{"formula": "Cr₆GaP", "sg": "Pm3̄, no. 200", "xc": "r²SCAN+rVV10", "density of states N(E) averaged over approximately EF ± 0.2 eV [states/eV per atom]": 0.616}
{"formula": "Au₃CuIn₃Ni₃", "sg": "P3m1, no. 156", "xc": "v2-sregTM", "density of states N(E) averaged over approximately EF ± 0.2 eV [states/eV per atom]": 0.454}
{"formula": "Hf₃S₅Te", "sg": "P3m1, no. 156", "xc": "rev-vdW-DF2", "density of states N(E) averaged over approximately EF ± 0.2 eV [states/eV per atom]": 0.211}
{"formula": "Nb2W2CN2", "sg": "Imm2", "xc": "HSE06 hybrid DFT", "density of states N(E) averaged over approximately EF ± 0.2 eV [states/eV per atom]": 0.258}
{"formula": "AlLaRu", "sg": "C2/m, no. 12", "xc": "DFT (PBEsol)", "density of states N(E) averaged over approximately EF ± 0.2 eV [states/eV per atom]": 0.651, "VRH shear modulus G [GPa]": 33.97, "VRH Young's modulus [GPa]": 89.00, "Hill-averaged Poisson ratio": 0.310, "polycrystalline longitudinal sound velocity [km s⁻¹]": 4.217, "transverse elastic wave velocity in the polycrystal [km s⁻¹]": 2.213}
{"formula": "CuGa₂NiZn₄", "sg": "P4/mmm, no. 123", "xc": "r2SCAN meta-GGA", "density of states N(E) averaged over approximately EF ± 0.2 eV [states/eV per atom]": 0.313}
{"formula": "GeRhSc", "sg": "P6̄2m, no. 189", "case": "uniaxial [112̄0] strain of +1.6%", "xc": "r²SCAN+rVV10", "density of states N(E) averaged over approximately EF ± 0.2 eV [states/eV per atom]": 0.378, "strain energy per atom [meV per atom]": 2.551, "uniaxial stress (tension positive) [GPa]": 3.104}
{"formula": "Mo₃Nb₅", "sg": "P4/mmm, no. 123", "case": "uniaxial [001] strain of -2.4%", "xc": "DFT (PBEsol)", "density of states N(E) averaged over approximately EF ± 0.2 eV [states/eV per atom]": 0.773, "strain energy per atom [meV per atom]": 9.482, "uniaxial stress (tension positive) [GPa]": -7.554}